Calculated properties

- orthorhombic PtSi (001), 6.0 Å slab: DFT-PBE average nearest-neighbor distance 2.424 angstrom, extent of the slab's atomic coordinates along the surface normal 4.922 angstrom, smallest interatomic separation 2.403 angstrom